Calculated properties

Q: What does DFT-r2SCAN give for Zr2AlSn3 (Amm2) (remark: metallic, and in good metals electrons carry most of the heat)?
A: The ratio of bulk to shear moduli (K/G) is 1.48, the longitudinal acoustic velocity is 5.04 km s⁻¹, the S-wave velocity V_S is 3.01 km s⁻¹, the average sound speed v_avg is 3.33 km s⁻¹, the θ_D is 355 K and the minimum lattice thermal conductivity κ_min is 0.79 W/(m K).

Task: estimate the DFT-HSE06 result for Li6 O6 Po1 (#166).
Answer: calculated electronic band gap 3.15 eV